Calculations on an atomically thin sheet of Pt₃TeS₂Se₃ with PET-OMat-S (machine-learned potential) yield an energy of formation of -0.37 eV/atom.

Calculations on monoclinic Hf₂Sn₂S₃Te₃Se₂ (space group Pm) with revPBE (remark: doubtful: it includes the strain energy of another functional's geometry) yield an energy of formation of -0.68 eV/atom.

Calculations on TaWMo2Ge4Si4 (space group Imm2) with DFT-r2SCAN (remark: doubtful: it includes the strain energy of another functional's geometry) yield an energy of formation of -0.20 eV/atom.

Calculations on SnSiO4 (space group P21) with DFT-PBE yield an energy of formation of -2.04 eV/atom.

With rev-vdW-DF2, we obtain for orthorhombic Ge₂PBr (space group Pmn2₁) an energy of formation of -0.28 eV/atom.

With DFT-r2SCAN, we obtain for MgCdIn4O8 (space group F-43m) (remark: doubtful: it includes the strain energy of another functional's geometry) an energy of formation of -1.89 eV/atom.

With revPBE+D3(BJ), we obtain for monoclinic Cd₅HgS₃TeSe₂ (space group Pm) an energy of formation of -0.49 eV/atom.

Calculations on tetragonal Ba₄Zr₂SnPbO₁₂ (space group I4/mmm) with DFT-PBE (remark: doubtful: it includes the strain energy of another functional's geometry) yield an energy of formation of -2.56 eV/atom.

Calculations on orthorhombic intermetallic Ti₄TaMo₂Al₉ (space group Pmmm) with DFT (LDA) yield an energy of formation of -0.33 eV/atom.

Calculations on Fe2CoPt2Ni3 (space group C2/m) with vdW-DF-cx (remark: doubtful: it includes the strain energy of another functional's geometry) yield an energy of formation of -0.09 eV/atom.

Calculations on tetragonal lanthanum copper silicide (LaCu₂Si₂) (space group I4/mmm) with PET-OMAD-S (machine-learned potential) yield an energy of formation of -0.61 eV/atom.

Calculations on rutile HfO2 (space group P42/mnm) with WC (remark: doubtful: it includes the strain energy of another functional's geometry) yield an energy of formation of -3.59 eV/atom. In the lab, HfO2 (phase not stated) shows a formation enthalpy of -1140 kJ/mol (293 K).